Ag3CrCl8 (C222, orthorhombic)
functional: r²SCAN+U+rVV10
number of 4d electrons per silver atom in filled states: 9.6
Ag 4d-band center vs. E_F (occupied states): -3.00 eV
number of 3d electrons per chromium atom in filled states: 4.4
Cr 3d-band center vs. E_F (occupied states): -2.92 eV
number of 3p electrons per chlorine atom in filled states: 5.4
Cl 3p-band center vs. E_F (occupied states): -2.85 eV

Ni5SnAs (P4/mmm, tetragonal)
functional: r2SCAN
remark: metallic, and in good metals electrons carry most of the heat
ratio of bulk modulus to shear modulus: 3.27
compressional wave velocity: 5.28 km s⁻¹
shear sound velocity: 2.46 km s⁻¹
Debye-averaged speed of sound: 2.77 km s⁻¹
Debye temp.: 353 K
glass limit of κ_lat: 1.0 W/(m·K)

TiRh4In3 (I4/mmm, tetragonal)
functional: r2SCAN
single-crystal elastic constant C11: 262 GPa
single-crystal elastic constant C12: 125 GPa
single-crystal elastic constant C13: 157 GPa
single-crystal elastic constant C33: 226 GPa
single-crystal elastic constant C44: 91.0 GPa
single-crystal elastic constant C66: 99.6 GPa

CuMn2V3(PO4)6 (P1, triclinic)
functional: r²SCAN+U
bulk modulus: 130 GPa

La2Pt4CuZn3 (P-4m2, tetragonal)
functional: r2SCAN
heat of formation: -0.82 eV per atom

Cu2GaAlS4 (I-42m, tetragonal)
functional: r2SCAN
m_e* (∥ ab): 0.23 m0
m_e* along c: 0.33 m0

RbKNaBr3 (P21/m)
functional: HSE06
calculated energy gap: 5.11 eV

Ba5Ga2Se8 (Cmce, orthorhombic)
functional: r²SCAN+rVV10
heat of formation: -1.88 eV per atom

SeBr2Cl3F6 (C2/m, monoclinic)
functional: r²SCAN+rVV10
shortest Se–F bond length: 1.70 angstrom
shortest Br–Cl bond length: 2.48 angstrom

Ba2InO4 (I4/mmm)
functional: r2SCAN
remark: metallic, and in good metals electrons carry most of the heat
ratio of bulk modulus to shear modulus: 2.26
compressional wave velocity: 4.91 km s⁻¹
shear sound velocity: 2.59 km s⁻¹
Debye-averaged speed of sound: 2.90 km s⁻¹
Debye temp.: 336 K
glass limit of κ_lat: 0.85 W/(m·K)

Zr2IrAs (P21/m, monoclinic)
functional: r2SCAN
ħω_p (intraband, unscreened): 3.38 eV
lowest principal unscreened plasma frequency: 2.99 eV
lowest bulk plasmon energy: 17.39 eV
α_s (opaque sample): 50 %
VLT (10 nm film): 25 %
width of the energy range where the principal components of Re ε differ in sign: 0.00 eV

BaOs2Si2 (Fddd)
functional: r2SCAN
average net Bader charge per Ba atom: 1.33 e
average net Bader charge per Os atom: -1.66 e
average net Bader charge per Si atom: 1.00 e